Calculated properties

## amorphous In-Ga-Zn-O (In:Ga:Zn = 5:1:3), O atom (bonded to 1 In and 3 Zn; 3.05 Å from the defect) at an O vacancy holding one H (charge -1; as H on metal; the missing O was bonded to 2 In, 1 Ga and 1 Zn; nearest metals Ga at 2.0 Å, In at 2.2 Å, In at 2.2 Å, Zn at 2.3 Å and In at 3.4 Å)
HSE06 on r2SCAN geometries results
remark: such values missed their lab check; a learned potential made the glass; it may ionize in a larger cell; metals trap two of the electrons, and in HSE06 such forms are almost never as stable as charge +1
quadrupole coupling C_Q of ¹⁷O: 5.80 MHz

## methylated amorphous SiO2 (a model of SiOCH), with 2.8 Si-CH3 and 1.4 OH per nm², AlCl3 adsorbed on a full inhibitor layer of (dimethylamino)trimethylsilane (bound by SiMe3(NMe2) + H* → SiC3H9* + C2H7N; 0.7 per nm²), 1.45 nm² cell
HSE06-D3(BJ)//r2SCAN+rVV10 results
remark: not checked against measurements; one patch of a glass that a learned potential made; the slab may have a lower form
molecular adsorption energy (negative if bound): -1.24 eV

## gas-phase dissociation WOCl4(PMe3)⁺ (in loosely held pieces) → WCl4(PMe3) + O⁺
ωB97M-V//ωB97X-D3(BJ) results
remark: not checked against measurements
dissociation energy at 0 K: 10.60 eV

## amorphous Si3N4 with 4.3 NH2 and 4.3 NH per nm², carrying the product of Ru(tmm)(CO)3 → Ru(tmm)(CO)2* + CO, reaction Ru(tmm)(CO)2* + H2 → RuH(CO)2(tmm·H)* (and then RuC6H8O2 leaves to the gas), 1.16 nm² cell, gas at 10 Pa
transition-state theory on ωB97M-V//r2SCAN+rVV10 results
remark: not checked against measurements; its edge-sharing tetrahedra may be unusually reactive; one patch of a glass that a learned potential made; the slab has a lower form
log10 of the rate constant of the reaction from the adsorbed state in s⁻¹ (250 °C): 1.9

## diamond cubic Si, Y_i center, charge +3
r2SCAN results
remark: such values missed their lab check; one k-point can split like atoms by about 0.3 eV; the frozen core may make Si's shifts 10 to 20% too large
initial-state Si 2p binding-energy shift from the perfect crystal (mean over 4 atoms 2.6 Å from the defect's centre): 1.55 eV
initial-state Si 2p binding-energy shift from the perfect crystal (mean over 6 atoms 2.9 Å from the defect's centre): 1.26 eV
initial-state Si 2p binding-energy shift from the perfect crystal (mean over 5 atoms 4.6 Å from the defect's centre): 0.76 eV

## Mo(110), with half a layer of O in threefold hollows (2×1), etch step *Mo + *OH + HF(g) → *Mo-F + H2O(g) (HF turning OH into H2O; once the site has reacted with 1 HF), 1.12 nm² cell
r2SCAN+rVV10 results
remark: not checked against measurements; a lower path may exist
activation barrier (from the adsorbed state): 0.30 eV
transition-state energy (relative to the separated reactants): -0.29 eV
reverse barrier (from the adsorbed products): 0.09 eV

## polar orthorhombic (Pca21) ZrO2 with Ba on 3.12% of the cation sites and compensating vacancies on 1.56% of the O sites, (001) film at +2% biaxial strain, one quasi-random Zr31BaO63 cell, lowest unconstrained path found for polarization reversal in 32 formula units
r2SCAN+rVV10 results
remark: not checked against measurements; the path passes a structure below both polar states; its saddle is one of uniform reversal
switching barrier: 22.6 meV per formula unit

## dissociation of adsorbed CH3C(CH3)NH into adsorbed CH3C(CH3)N and H on the N/Ti-terminated TiN(100) surface
rev-vdW-DF2 results
remark: this method missed its lab check
activation barrier from the adsorbed reactant: 1.11 eV
energy of the transition state relative to the gas-phase reactant: 0.07 eV

## low-density non-crystalline InGaZnO4 (mass density 5.53 g/cm³), O atom (bonded to 1 In, 1 Ga and 1 Zn; 2.71 Å from the defect) at an O vacancy (charge 0; the missing O was bonded to 3 In and 1 Ga; nearest metals In at 1.7 Å, Ga at 1.8 Å, In at 2.4 Å, In at 2.6 Å and Zn at 3.3 Å)
r2SCAN results
remark: such values missed their lab check; a learned potential made the glass
quadrupole coupling C_Q of ¹⁷O: 4.89 MHz
field-gradient asymmetry η: 0.52

## bare RuAl(110), O atom (in O3Ru; bonded to Ru) of reacted RuO4 (split into O2Ru (on Al and Ru) and 2 × O (on Al and Ru)), coverage 1.00 per nm²
PBEsol ΔSCF on r2SCAN+rVV10 geometries results
remark: its lab check passed, but had no case like this; other products may be lower
core-level O 1s binding energy (from the Fermi level, calibrated to one measured line): 529.47 eV

## wurtzite AlN alloyed with Zn and Hf at 12.5% and 12.5% of the cation sites, respectively, stress-free, one quasi-random Al36Zn6Hf6N48 cell
LDA results
longitudinal sound speed along c at open circuit: 7.91 km/s

## bilayer of MoSSe (S-Mo-Se from the bottom) on MoSe2 sliding from AbA BcB to AbA CaC stacking, sites lettered from the bottom, anions in capitals, strained to a common lattice
HSE06-D3(BJ) on r2SCAN+rVV10 geometries results
remark: not checked against measurements
change in the electrostatic potential step (vacuum above minus below): 109.2 mV
switchable 2D polarization (half the magnitude of the change in the vertical dipole per area): 0.484 pC/m

## Ru (0001), bare, reaction Ru(EtCp)2 → C14H17Ru* + H* (by C-H scission; Ru(EtCp)2 = bis(ethylcyclopentadienyl)ruthenium) at a full inhibitor layer of pentanenitrile (bound by BuCN → C5H8N* + ½ H2; 2.5 per nm²), 1.57 nm² cell
rev-vdW-DF2//r2SCAN+rVV10 results
remark: not checked against measurements
reaction energy (from the separated reactants to the adsorbed products): -0.04 eV

## Sn(NMe2)4 adsorbed on bare Co(0001), coverage 0.68 per nm², intact
r2SCAN+rVV10 results
remark: at best metastable, as a reacted form is lower in r2SCAN+rVV10
net Bader charge on the adsorbate: -0.28 e
work function change on adsorption: -1.34 eV
magnitude of the adsorbate's Hirshfeld spin moment: 0.20 μB

## gaseous AlMe2Br⁺, doublet, cation of: bromodimethylaluminium
ωB97X-D3(BJ) results
shortest Al-C distance (center to ligand): 1.926 Å
longest Al-C distance (center to ligand): 2.236 Å
Al-Br distance: 2.177 Å
smallest Br-Al-C angle: 107 degrees
largest Br-Al-C angle: 147 degrees
C-Al-C angle: 106 degrees

## reaction of SiF3–OSi(OSiH3)3 (model compound for SiO2) with HF and the H3O⁺ ion that cleaves the Si–O linkage in water, 3 further explicit waters, etchant at 1 mol/L, its parts already together, an alternative to the lowest path found, associative path
PBE0-D3(BJ)/SMD//B3LYP-D4 results
remark: this method missed its lab check
Gibbs energy barrier at 25 °C (largest rise from the reactants or any minimum reached first): 52.4 kJ/mol

## Cu [Fm-3m], isolated [110] wire in vacuum, 0.76 nm in diameter,, 10 atoms per repeat
PBEsol on rescaled r2SCAN geometries results
density of states at the Fermi level: 0.329 states/(eV atom)

## two-atom system of uncharged Mg and As in free space, lowest electronic state found, spin-unrestricted
scalar-relativistic MP2 results
remark: less sure, as one determinant describes the pair poorly; unlike r2SCAN's
net number of unpaired spins (2.2 Å apart): 3

## OH* decomposition to H* and O* over the silicon-terminated (021) facet of C49 TiSi2 (indexed with a < c < b)
RPBE//rev-vdW-DF2 results
activation barrier from the adsorbed reactant: 0.98 eV

## diamond-cubic Ge [Fd-3m], V_Ge-C_Ge pair, net spin 0 μB at charge 0 and 1 μB at charge -1
DD-r2SCAN results
remark: the spin is unsure; may be a broken-symmetry spin state
mass-weighted displacement ΔQ between the charge states (0/-1): 2.71 amu^½ Å
largest displacement of an atom between the charge states (0/-1): 0.20 Å

## an O vacancy near the interface of amorphous HfO2 on amorphous InGa3Zn2O8, 2.0 Å into the amorphous HfO2 from interface 1, at a site bonded to 3 Hf + 1 Zn, Fermi level at the VBM of amorphous InGa3Zn2O8, against O2 molecules
HISS results
remark: one site in one model; includes a wider rearrangement of the stack; a lower structure may be missing; not checked against measurements
formation energy (charge +2): -4.61 eV

## perovskite-structured BaTiO3, (111) film at 0% biaxial strain, space group R3m
LDA results
remark: not checked against measurements; functionals give different space groups
strain energy relative to the stress-free cell: 0.0 meV per formula unit
mean in-plane stress (positive if tensile): 0.0 GPa

## Ga-Zn-O in the amorphous phase (Ga:Zn at. ratio 1:1), O atom (bonded to 2 Ga and 1 Zn; 3.90 Å from the defect) at interstitial H (charge +1; as a hydroxyl; nearest metals Zn at 2.4 Å, Zn at 2.4 Å, Zn at 2.5 Å, Ga at 2.6 Å and Ga at 2.7 Å)
HSE06 on r2SCAN geometries results
remark: such values missed their lab check; a learned potential made the glass; includes a lasting rearrangement of the glass
quadrupole coupling C_Q of ¹⁷O: 5.62 MHz

## hydrogen at an interstitial site near the interface of nitrided SiO2 with the polar basal faces of 4H-SiC, 3.5 Å into the amorphous SiO2 from interface 1, the Si face, (0001), of 4H-SiC against nitrided SiO2, bonded to 1 O at charge +1, bonded to 1 Si at charge -1
HISS results
remark: one site in one model; its depth differs with its charge; the same calculation in HSE06 missed its lab check
transition level above valence band of 4H-SiC (+1/-1): 2.73 eV

## Be-doped rock-salt MgO (4 Be replacing Mg in 16 formula units), one quasi-random cell, (111) film at -2% biaxial strain, space group P1, pseudocubic axes a ≤ b ≤ c
PBEsol results
remark: not checked against measurements; for one orientation of the dopants
lattice constant a: 4.101 Å
lattice constant b: 4.120 Å
lattice constant c: 4.199 Å
volume per formula unit: 17.72 Å³
largest deviation of a cell angle from 90°: 2.2 degrees

## amorphous In-Ga-Zn-O (In:Ga:Zn = 3:1:1), O vacancy (charge +1; the missing O was bonded to 3 In and 1 Ga; nearest metals Ga at 1.7 Å, In at 2.2 Å, In at 2.5 Å, In at 2.9 Å and In at 3.4 Å)
HSE06 results
remark: not checked against measurements; a learned potential made the glass
energy relative to the mean of the two neighbouring charge states (positive if this form is never stable): 0.90 eV

## BuPO3H2 adsorbed on bare RuO2(110), coverage 0.85 per nm², reacted: split into C4H10PO3 (on Ru) and H (on O), 1 O-H bond opened
rev-vdW-DF2 results
remark: the same calculation in r2SCAN+rVV10 missed its lab check; other products may be lower
reactive adsorption energy from the gas (negative if exothermic): -3.52 eV

## aqueous equilibrium [B(OH)4]⁻ + C6H6O2 ⇌ [B(C6H4O2)(OH)2]⁻ + 2 H2O, ligand, in any protonation state: catecholate
ωB97M-V/SMD//B3LYP-D4 with no outer waters results
remark: not checked against measurements, and ωB97M-V/SMD's mean absolute error on binding constants is 8.1 log units
log10 of the equilibrium constant at 25 °C: 6.9
standard Gibbs energy of reaction at 25 °C: -39.6 kJ/mol

## Co2Si [Pnma]
optB88-vdW//rev-vdW-DF2 results
remark: a lower electronic state may exist; only collinear orders in a small cell were searched
net magnetic moment per formula unit: 0.50 μB
largest atomic moment: 0.34 μB

## W [Im-3m], calcium on the tungsten sublattice at the γus configuration for (112) slip by 1/2[11-1]
r2SCAN results
Bader charge of Ca (on the site nearest the fault plane): 1.10 e
distance from Ca to its nearest atom (on the site nearest the fault plane): 2.784 Å
Bader charge of Ca (far from the fault): 1.06 e
distance from Ca to its nearest atom (far from the fault): 2.81 Å
relaxation volume (far from the fault): 5.0 Å³

## HfO2 on Si(001) with an interfacial SiO2 layer, Si atom (bonded to 4 Si at 2.36 to 2.38 Å; 5.4 Å from the defect's centre; 1.7 Å into the Si from the Si/SiO2 interface at the channel's upper face) at interstitial H (charge -1; 0.9 Å into the amorphous SiO2 from the Si/SiO2 interface at the channel's upper face) in a stack
HSE06 results
remark: one small model of the interface
intrinsic-atomic-orbital (IAO) charge of Si (ground state): -0.18 e

## SiCl3OCH(CH2N(CH3)2)(CH3)(ad) → dmap(ad) + SiCl3(ad) on the Ni/Si termination of NiSi(111), dmap: 1-dimethylamino-2-propoxide
r2SCAN+rVV10//rev-vdW-DF2 results
remark: the same calculation in rev-vdW-DF2 missed its lab check; it probably has a faster way to split; only an estimate, as no saddle converged
activation barrier from the adsorbed reactant: 1.28 eV
energy of the transition state relative to the gas-phase reactant: -0.42 eV